| formula | symmetry | system | experiment | method | remark | result |
|---|---|---|---|---|---|---|
| TaNiSi(001) surface | Pnma | no spin | - | r2SCAN+rVV10 | - | work function 4.7 eV |
| Gd2HfS5 | Pnma | - | - | r2SCAN | - | volume 21 Å³/atom |
| Sc4BSe3 | Cmmm | - | - | r2SCAN | - | density 4.63 g/cm³; energy above competing phases 32 meV/atom; cohesive energy 5.30 eV/atom; states at Fermi level 0.28 per eV per atom |
| Zn8CrTi7N16 | P1 | - | - | r2SCAN | the magnetic order is undecided | net moment 0.1 μB/atom |
| CdZn4S5 | I-4 | - | - | r2SCAN+rVV10 | - | net moment 0.0 μB/atom |
| CrThSbO6 | P-31c | - | - | r2SCAN+U | - | density 7.13 g/cm³; energy above competing phases 22 meV/atom |
| MoMn2B4(110) surface | Immm | - | - | r2SCAN | - | work function 4.7 eV |
| Ag4TeSe5 | P1 | - | - | DD-r2SCANH with spin-orbit coupling | - | excess of the least direct gap over the band gap by DD-r2SCANH 0.20 eV |
| La3N2Cl3 | Cmcm | - | - | r2SCAN+rVV10 | - | hole self-trapping energy 0.218 eV; depth of the self-trapped hole's level 0.68 eV |
| spinel MnFe2O4 | Fd-3m | - | density 5 g/cm³ (spinel, 293 K) | r2SCAN+U+rVV10 | - | density 4.97 g/cm³; energy above competing phases -35 meV/atom |
| Hf3Sn | P63/mmc | - | - | r2SCAN+rVV10 | - | volume 21 Å³/atom |
| Cu2Al2Se3S | C2 | - | - | HSE06 | - | volume 21 Å³/atom |
| LaHfN2 | R-3m | neutral N vacancy | - | r2SCAN | - | change of the net moment by a vacancy 0.00 μB |
| Cu3BeSe4 | I-42m | - | - | r2SCAN | - | density 5.52 g/cm³; energy above competing phases 39 meV/atom; cohesive energy 3.55 eV/atom; states at Fermi level 0.53 per eV per atom |
| SrZn11 | I41/amd | - | - | RPBE | −0.33 eV and −0.42 eV on other faces | adsorption energy of CO by RPBE -0.20 eV |
| PrThN2 | P4/mmm | - | - | r2SCAN | - | bulk modulus 167 GPa |